[r2SCAN+rVV10] FrMgI3 (space group P63/mmc): electron effective mass = 0.46 electron masses
[r2SCAN meta-GGA] Rb2CrF8 (space group C2/m): electron effective mass = 21.00 electron masses
[r2SCAN+rVV10] LiYUSe4 (space group Imma): electron effective mass = 4.70 electron masses
[r2SCAN+rVV10] C14H15NO5 (space group P1): electron effective mass = 5.20 electron masses
[r2SCAN+rVV10] RbK2MgBr5 (space group Immm): electron effective mass = 0.37 electron masses
[r2SCAN meta-GGA] ordered Na0.5Li0.5NO3 (space group C2/c): electron effective mass = 2.30 electron masses
[r2SCAN+rVV10] (C6H8N2)(C6I2F4) (space group P-1): electron effective mass = 4.30 electron masses
[r2SCAN meta-GGA] Ba3Ho2WO9 (space group P-3m1): electron effective mass = 1.10 electron masses
[r2SCAN meta-GGA] Ag2HgSnF8 (space group P2/m): electron effective mass = 0.56 electron masses
[r2SCAN+rVV10] KZnSb (space group P-6m2): electron effective mass = 0.47 electron masses
[r2SCAN+rVV10] CH3NdO7S (space group P43): electron effective mass = 6.60 electron masses
[HSE06+SOC] ZnS (space group P3m1): electron effective mass = 0.25 electron masses; vs observed: ZnS (phase not stated): electron mass = 0.28 m_e (300 K)